Calculated properties

We ran DFT (r2SCAN) on an In atom (with a share of the trapped electrons; neighbours O at 2.12, 2.15, 2.20 and 2.25 Å; nearest metal Ga at 2.64 Å; 2.21 Å from the defect) at an O vacancy (charge 0; the missing O was bonded to 3 In and 1 Ga; nearest metals Ga at 1.7 Å, In at 2.2 Å, In at 2.5 Å, In at 2.6 Å and Zn at 3.1 Å) in amorphous mixed oxide of indium, gallium and zinc in the atomic proportions 1:3:2 (remark: not checked against measurements; a learned potential made the glass; with the core hole its sign may differ) and found that its initial-state In 1s binding-energy shift (relative to its element's mean in the defect-free film) is 0.09 eV and its initial-state In 1s binding-energy shift (relative to the same atom without the defect) is 0.08 eV.
When the gas-phase reaction SnEt2 → SnHEt + C2H4 is calculated with ωB97M-V//PBE0-D3(BJ) (remark: not checked against measurements), the reaction enthalpy at 298 K is 107.2 kJ/mol, the Gibbs energy of reaction at 298 K and 1 bar is 62 kJ/mol, the Gibbs energy of reaction at 500 K and 1 bar is 29 kJ/mol and the Gibbs energy of reaction at 700 K and 1 bar is -4 kJ/mol.
When H_i in a-In-Zn-O (In:Zn = 5:1) (174-atom supercell, sample 3) is calculated with hybrid DFT (HSE06) (remark: a learned potential made the glass; the activation energy is too high, to judge by measurements; corrected for the glass's own relaxation), the long-range migration barrier from the deepest site (charge +1) is 1.18 eV.
We ran r2SCAN with half a core hole on an O atom (neighbours Ga at 1.89 Å (which has 4 O), Zn at 1.99 Å (4 O), In at 2.07 Å (5 O), Zn at 2.29 Å (5 O)) in amorphous mixed oxide of indium, gallium and zinc in the atomic proportions 1:1:2 (defect-free, melt-quenched sample 1, broadened by 1 eV, energy scale aligned to the experimental peak of ZnO) (remark: not checked against measurements; a learned potential made the glass) and found that its peak cross-section of the O K-edge absorption (1st of 4 peaks) is 0.64 Mb, its peak cross-section of the O K-edge absorption (2nd of 4 peaks) is 1.25 Mb, its peak cross-section of the O K-edge absorption (3rd of 4 peaks) is 1.13 Mb and its peak cross-section of the O K-edge absorption (4th of 4 peaks) is 0.72 Mb.
We ran B2GP-PLYP-D3(BJ)//ωB97X-D3(BJ) on the gas-phase ion-pair formation e⁻ + BMeBr → BBr⁻ + CH3⁺ + e⁻ (remark: not checked against measurements) and found that its thermochemical threshold energy at 0 K is 12.48 eV.
We ran r2SCAN+rVV10 on single W atom on freestanding 1T-TiS₂ monolayer with one S vacancy in the top S layer (activated state for permeation through the membrane) (remark: a lower path may be missing; the highest hop lies on one face, not in the crossing) and found that its deformation energy of the sheet is 1.63 eV.
We ran hybrid DFT (HSE06) on a C DB (C3≡C•, central C on a top-layer Si site) near the SiO₂/4H-SiC interface (polar faces, model 4) (0.9 Å into the 4H-SiC from interface 1, the Si face, (0001), of 4H-SiC against SiO2, total charge 0, reaction: C-H + H′2 → C-H′ + HH′) (remark: one path at one site in one model; this method missed its lab check) and found that its energy of the initial state relative to the neutral passivated site alone and H2 in the gas is 0.23 eV, its energy of the transition state relative to the neutral passivated site alone and H2 in the gas is 4.52 eV and its energy of the final state relative to the neutral passivated site alone and H2 in the gas is 0.23 eV.
We ran r2SCAN-D4//ωB97X-D3(BJ) on the gas-phase ion-pair formation e⁻ + Sb(SiMe3) → Sb⁻ + SiMe3⁺ + e⁻ (remark: not checked against measurements) and found that its thermochemical threshold energy at 0 K is 7.47 eV.
We ran ωB97M-V//ωB97X-D3(BJ) on the gas-phase ion-pair formation e⁻ + Sb(OEt)3 → Sb(OEt)2⁻ + OEt⁺ (rearranged) + e⁻ (remark: not checked against measurements) and found that its thermochemical threshold energy at 0 K is 8.22 eV.
When gaseous Nb(OH)2⁻ (triplet, anion of: dihydroxoniobium) is calculated with r2SCAN-D4//ωB97X-D3(BJ) (remark: the singlet is spin-contaminated, so the true gap is probably about twice this), the electronic energy of the singlet relative to the triplet is 0.10 eV.
We ran hybrid DFT (HSE06) on Al on Zn's site next to interstitial O in InGaZnO4 (space group P2/m) (Ga and Zn ordered in rows, charge 0, spin 1/2, about C1 symmetry, nucleus: Al with 5 O at 1.79 to 1.87 Å, part of the defect, 1.79 Å from the atom with the most spin) (remark: this charge is never the stable one; the isotropic part lacks core polarization) and found that its principal ²⁷Al hyperfine value (smallest in size) is -27.4 MHz, its principal ²⁷Al hyperfine value (middle in size) is -29.0 MHz and its principal ²⁷Al hyperfine value (largest in size) is -30.9 MHz.
When dissociative electron capture by gaseous CuClBr to give CuBr⁻ and atomic chlorine is calculated with B2GP-PLYP-D3(BJ)//ωB97X-D3(BJ) (remark: not checked against measurements; the double hybrid and the other functionals disagree), the thermochemical threshold energy at 0 K is 0.44 eV.
We ran r2SCAN+SOC on trigonal YAl₂Ge₂ (space group P-3m1) (after r2SCAN structural relaxation) and found that its ballistic conductance per area (across the (0001) plane) is 0.144 ×10¹⁵ S/m², its ballistic conductance per area (across the (10-10) plane) is 0.506 ×10¹⁵ S/m², its ballistic conductance per area (across the (11-20) plane) is 0.513 ×10¹⁵ S/m² and its ballistic conductance per area (across the (10-11) plane) is 0.453 ×10¹⁵ S/m².
We ran DFT (r2SCAN) on the Nᵢ defect in alpha-quartz SiO₂ (q = +1, point group C1) and found that its bond length N-O (at the defect) is 1.211 Å and its net spin moment is 0 μB.
We ran r2SCAN+rVV10 on In3 cluster on H-terminated Si(111) (one H per top Si atom) (most stable structure that is 3D or stands on the surface) and found that its shortest In-In distance within the cluster is 2.94 Å, its shortest distance to a surface H atom is 2.48 Å, its net Bader charge on the cluster is 0.23 e, its net Hirshfeld spin moment on the cluster is 2.6 μB and its adhesion energy against the free cluster frozen in this shape (positive if bound) is 0.52 eV.
When a Ga atom (bonded to 4 O at 1.80 to 1.87 Å) (the highest in coupling of 3 such) in amorphous gallium-zinc oxide (1:2 Ga:Zn) (defect-free, melt-quenched sample 2) is calculated with DFT (r2SCAN) (remark: such values missed their lab check; a learned potential made the glass; the sign means little, as η is near 1), the quadrupole coupling C_Q of ⁷¹Ga is 17.2 MHz and the field-gradient asymmetry η is 0.95.